Simulation summary

Task: estimate the r²SCAN-L result for B3 beryllium selenide (+3% biaxial strain in the (001) plane).
Answer: average volume per atom 17.8 Å3/atom

Task: estimate the r2SCAN result for AuAgIn$_{3}$Sn (Pmm2) (at 1.5 GPa).
Answer: length of lattice vector a 4.647 angstrom, lattice parameter b 4.657 angstrom, c-axis lattice parameter 6.567 angstrom, mass per unit volume 8.973 g cm⁻³, ⟨d$_{NN}$⟩ 2.843 angstrom and shortest Ag nearest-neighbour distance 2.841 angstrom

Q: What does r2SCAN give for K2HOCl (P21/m)?
A: The minimum optical phonon frequency ω$_{min}$ at the Γ point (imaginary modes negative) is 56.90 1/cm, the ⟨ε$_{∞}$⟩ is 2.276 and the long-wavelength index of refraction (isotropic average) is 1.509.

Q: What does r2SCAN give for VFe$_{2}$Ni (R$\bar{3}$m) (remark: doubtful; without LO-TO splitting)?
A: The highest Γ-point phonon frequency is 316 1/cm.